Computed values

Q: What does a study of an altermagnet's splitting in HSE06 (with r²SCAN's k-mesh correction) give for orthorhombic Bi3FeO6 (space group Cmc21) (remark: from a coarse k-mesh)?
A: The mean altermagnetic splitting in HSE06 is 0.025 eV.

Q: What does r2SCAN give for hexagonal ordered Hf0.25Ti0.75 (space group P6/mmm)?
A: The calculated band gap is 0.00 eV.

Q: What does r2SCAN give for tetragonal In2GeSe (space group P-4m2)?
A: The formation energy is -0.33 eV per atom.

Q: What does r2SCAN give for tetragonal Tc3P (space group I-42m)?
A: The formation energy is -0.38 eV per atom.

Task: estimate the r²SCAN+rVV10 result for the (10-1) surface plane of monoclinic NaBaPS4 (space group P21/m).
Answer: surface energy 0.31 J/m²

Task: estimate the r2SCAN result for hexagonal Ba3(BO3)P (space group P63/mmc).
Answer: shear modulus 30 GPa and Young's modulus 75 GPa

Q: What does r2SCAN give for orthorhombic TiGeSi (space group Fdd2)?
A: The magnetic moment is 0.00 μB per atom.

Task: estimate the r²SCAN+rVV10 result for the (010) surface plane of orthorhombic LaTe3 (space group Cmcm).
Answer: surface energy 0.18 J/m²